- transfer of one hydrogen atom from adsorbed Mo(NH₂) to the Mo/N-terminated β-Mo₂N(001) surface to leave adsorbed Mo(NH): optB88-vdW//rev-vdW-DF2 (remark: the same calculation in rev-vdW-DF2 missed its lab check) transition-state energy relative to the adsorbed reactant 1.30 eV
- amorphous Ga2O3, Ga atom (bonded to 5 O; 3.44 Å from the defect) at interstitial H (charge -1; as H on metal; nearest metals Ga at 1.5 Å, Ga at 1.9 Å, Ga at 2.9 Å, Ga at 3.2 Å and Ga at 3.3 Å): LAK on r2SCAN geometries (remark: such values missed their lab check; a learned potential made the glass; usually not the lowest form at this charge) gallium-71 quadrupolar coupling C_Q 10.6 MHz